| compound | symmetry | system | theory | remark | result |
|---|---|---|---|---|---|
| Mn2CoZn | P4mm | - | HSE06 hybrid DFT | - | volume per atom 15.5 A^3/atom |
| AgBiF4 | I4_1/amd, No. 141 | - | HSE06 hybrid DFT | - | calculated electronic band gap 4.92 eV |
| RbScSe2 | R-3m | - | r2SCAN meta-GGA | - | volume per atom 27.7 A^3/atom |
| SrCaAl4O8 | Pm, No. 6 | - | vdW-DF | - | calculated electronic band gap 4.79 eV |
| NbCoNiAl | F-43m, No. 216 | ε_[111] = +2%, uniaxial | HSE06 hybrid DFT | doubtful | E(ε) − E(0) 4.858 meV per atom; applied uniaxial stress (σ > 0 for tension) 5.605 GPa |
| Ti6GaSb | Pm-3, No. 200 | - | DFT-LDA | - | volume per atom 15.9 A^3/atom |
| Sr2SH2 | I4/mmm, No. 139 | - | r2SCAN meta-GGA | - | static dielectric constant 12.5 |
| LiScAlBiO6 | R3, No. 146 | ε_[1-100] = +1.5%, uniaxial | DFT (PBEsol) | - | E(ε) − E(0) 1.349 meV per atom; applied uniaxial stress (σ > 0 for tension) 2.611 GPa |